First-principles data

triclinic NaZnHP2O7 in P-1
functional: r2SCAN
elastic constant C45: 1.7 GPa
elastic constant C46: -2.1 GPa
elastic constant C56: 2.4 GPa

monoclinic Sr2LuRhO6 in P21/c
functional: r2SCAN
Sr 4d PDOS at EF (states/eV/Sr atom): 0.050
Lu 5d PDOS at EF (states/eV/Lu atom): 0.069
Lu 4f PDOS at EF (states/eV/Lu atom): 0.056
Rh 4d PDOS at EF (states/eV/Rh atom): 1.80
O 2p PDOS at EF (states/eV/O atom): 0.24